Computed values

When Si at the Zr position paired with Si at the Zr position in baddeleyite (zirconium(IV) oxide) (lowest-energy configuration for each charge state) is calculated with DD-r²SCAN (remark: not checked against measurements), the transition level above valence band (+1/0) is 1.28 eV, the pressure coefficient of the transition level's height above the valence band (+1/0) is 7 meV/GPa and the pressure coefficient of the transition level's depth below the conduction band (+1/0) is -5 meV/GPa.